First-principles data

Compound & System & Functional & Remark & Result \\
\hline
a 5-layer stack of MoSe2 in AbA BcB AbA CaC AbA stacking & sites lettered from the bottom, anions in capitals & LDA & not checked against measurements & mean electrostatic potential at layer 2's atoms minus layer 1's (from the bottom) -49.8 mV; mean electrostatic potential at layer 3's atoms minus layer 2's (from the bottom) 64.2 mV; mean electrostatic potential at layer 4's atoms minus layer 3's (from the bottom) 65.7 mV; mean electrostatic potential at layer 5's atoms minus layer 4's (from the bottom) -78.3 mV \\
a 4-layer stack of GaSe in AbbA BccB CbbC BaaB stacking & sites lettered from the bottom, anions in capitals & r2SCAN+rVV10 & not checked against measurements & mean electrostatic potential at layer 2's atoms minus layer 1's (from the bottom) -10.9 mV; electron transfer upward from layer 1 to layer 2 0.60 ×10¹² cm⁻²; mean electrostatic potential at layer 3's atoms minus layer 2's (from the bottom) 0.8 mV; electron transfer upward from layer 2 to layer 3 -0.04 ×10¹² cm⁻²; mean electrostatic potential at layer 4's atoms minus layer 3's (from the bottom) -25.4 mV; electron transfer upward from layer 3 to layer 4 0.71 ×10¹² cm⁻² \\
6-layer WSe2 with stacking sequence AbA-BcB-AbA-BcB-CaC-BcB & sites lettered from the bottom, anions in capitals & rev-vdW-DF2 with spin-orbit coupling & not checked against measurements & mean electrostatic potential at layer 2's atoms minus layer 1's (from the bottom) -40.4 mV; mean electrostatic potential at layer 3's atoms minus layer 2's (from the bottom) 49.5 mV; mean electrostatic potential at layer 4's atoms minus layer 3's (from the bottom) -51.4 mV; mean electrostatic potential at layer 5's atoms minus layer 4's (from the bottom) -51.1 mV; mean electrostatic potential at layer 6's atoms minus layer 5's (from the bottom) 40.4 mV \\
3-layer stack of α-In2Se3-type Ga2Se3 (fourfold side up) in AcBbA BaCcB CbAaC stacking & sites lettered from the bottom, anions in capitals & rev-vdW-DF2 with spin-orbit coupling & not checked against measurements; rough, as the gap is nearly or fully closed & mean electrostatic potential at layer 2's atoms minus layer 1's (from the bottom) 475.2 mV; mean electrostatic potential at layer 3's atoms minus layer 2's (from the bottom) 539.7 mV \\